Simulation summary

Compound, Space group, Theory, Result, experiment
orthorhombic HfTaNbTiO₈, Cmm2, SevenNet-l3i5 (machine-learned potential), shear modulus (Hill average) 75.12 GPa; Young's modulus (Hill average) 199.7 GPa; highest zone-centre vibration of the computed cell 636.6 cm⁻¹; energy of mixing from HfNb2TiO8 and HfTa2TiO8 in the Cmm2 structure -6.245 meV/atom; Poisson's ratio (Hill average) 0.330; longitudinal speed of sound in a polycrystal 6.404 km/s, -
rhombohedral Ga₆As₅Sb, R3, PET-OMAD-S (machine-learned potential), shear modulus (Hill average) 35.32 GPa; Young's modulus (Hill average) 88.47 GPa; elastic constant C11 110.5 GPa; elastic constant C12 40.83 GPa; elastic constant C13 25.11 GPa; elastic constant C33 132.9 GPa, -
alpha-cesium chloride, Pm-3m, PBEsol, shear modulus (Hill average) 10.85 GPa; Young's modulus (Hill average) 27.25 GPa; elastic constant C11 37.63 GPa; elastic constant C12 9.02 GPa; elastic constant C44 9.01 GPa; Poisson's ratio (Hill average) 0.255, "shear modulus = 10 GPa, Young's modulus = 25 GPa (cubic, 293 K, polycrystal average from single-crystal data), C11 = 36.6 GPa (cubic, single crystal, 298 K), C12 = 8.82 GPa (CsCl type, single crystal, 298 K, adiabatic), C44 = 8.04 GPa (CsCl type, single crystal, 298 K), Poisson's ratio = 0.265 (CsCl type, 286 K, Hill average from single-crystal constants, ultrasonic pulse)"
ScHf3ZrAlN2, P3m1, SevenNet-l3i5 (machine-learned potential), shear modulus (Hill average) 49.12 GPa; Young's modulus (Hill average) 130.5 GPa; highest zone-centre vibration of the computed cell 445.2 cm⁻¹; energy of mixing from ScHf4AlN2 and ScZr4AlN2 in the P-6m2 structure -7.365 meV/atom, -
HfZrCl8, P2, PET-MAD-S 1.6+D3(BJ) (machine-learned potential), shear modulus (Hill average) 7.92 GPa; Young's modulus (Hill average) 19.58 GPa; highest zone-centre vibration of the computed cell 395.6 cm⁻¹; energy of mixing from HfCl4 and ZrCl4 in the P2/c structure -0.407 meV/atom, -
orthorhombic Ru₂CoCu, Pmmm, SevenNet-l3i5 (machine-learned potential), shear modulus (Hill average) 66.46 GPa; Young's modulus (Hill average) 182.3 GPa; Poisson's ratio (Hill average) 0.371; longitudinal speed of sound in a polycrystal 5.517 km/s; transverse speed of sound in a polycrystal 2.494 km/s; elastic Debye temperature 359.7 K, -
trigonal WMoSe₃S, P3m1, GFN1-xTB (tight binding), shear modulus (Hill average) 31.74 GPa; Young's modulus (Hill average) 79.28 GPa; energy of mixing from WMoSe4 and WMoS4 in the P-6m2 structure 20.59 meV/atom; Poisson's ratio (Hill average) 0.249, -
monoclinic Fe₆CoPtPd₂Ni₂, Cm, PET-OMat-S (machine-learned potential), shear modulus (Hill average) 73.12 GPa; Young's modulus (Hill average) 189.4 GPa; highest zone-centre vibration of the computed cell 270.9 cm⁻¹; energy of mixing from Fe3PtPdNi and Fe3CoPdNi in the Amm2 structure 3.991 meV/atom; Poisson's ratio (Hill average) 0.295; longitudinal speed of sound in a polycrystal 4.993 km/s, -
monoclinic Hf₃ZrN₄, C2/m, PET-OMat-S (machine-learned potential), shear modulus (Hill average) 134.5 GPa; Young's modulus (Hill average) 341.9 GPa; Poisson's ratio (Hill average) 0.271; longitudinal speed of sound in a polycrystal 5.967 km/s; transverse speed of sound in a polycrystal 3.343 km/s; elastic Debye temperature 486.9 K, -
orthorhombic Co₂Ni₂Cu₃Pd, Pmm2, EAM (force field), shear modulus (Hill average) 52.56 GPa; Young's modulus (Hill average) 140.0 GPa; highest zone-centre vibration of the computed cell 288.3 cm⁻¹; energy of mixing from CoNiCu2 and CoNiPd2 in the Pmm2 structure 6.030 meV/atom; Poisson's ratio (Hill average) 0.332; longitudinal speed of sound in a polycrystal 4.750 km/s, -
orthorhombic HfTiC, Cmmm, MACE-MPA-0 (machine-learned potential), shear modulus (Hill average) 93.81 GPa; Young's modulus (Hill average) 240.2 GPa, -
monoclinic InGaAlN₃, P2₁, SevenNet-l3i5 (machine-learned potential), shear modulus (Hill average) 80.16 GPa; Young's modulus (Hill average) 205.8 GPa; Poisson's ratio (Hill average) 0.284; Vickers hardness (empirical estimate) 12.10 GPa; longitudinal speed of sound in a polycrystal 6.905 km/s; transverse speed of sound in a polycrystal 3.792 km/s, -
SrHfZn2, P4/mmm, MACE-MPA-0 (machine-learned potential), shear modulus (Hill average) 31.88 GPa; Young's modulus (Hill average) 78.73 GPa; elastic constant C11 73.73 GPa; elastic constant C12 32.93 GPa; elastic constant C13 33.04 GPa; elastic constant C33 105.6 GPa, -
monoclinic Al₅InGa₂Te₃Se₅, Pm, MACE-MPA-0+D3(BJ) (machine-learned potential), shear modulus (Hill average) 16.27 GPa; Young's modulus (Hill average) 40.98 GPa; highest zone-centre vibration of the computed cell 397.4 cm⁻¹; energy of mixing from In6Ga2Te3Se5 and Al6Ga2Te3Se5 in the Pm structure 0.490 meV/atom; Poisson's ratio (Hill average) 0.259, -
monoclinic Pb₆SSe₅, C2/m, PET-OMat-S (machine-learned potential), shear modulus (Hill average) 23.06 GPa; Young's modulus (Hill average) 59.05 GPa; Poisson's ratio (Hill average) 0.281, -
monoclinic Na₄Mg₄SbP₃, Cm, MACE-MPA-0 (machine-learned potential), shear modulus (Hill average) 13.81 GPa; Young's modulus (Hill average) 35.29 GPa; highest zone-centre vibration of the computed cell 410.8 cm⁻¹; energy of mixing from NaMgP and NaMgSb in the P63mc structure 25.67 meV/atom; Poisson's ratio (Hill average) 0.278; longitudinal speed of sound in a polycrystal 4.658 km/s, -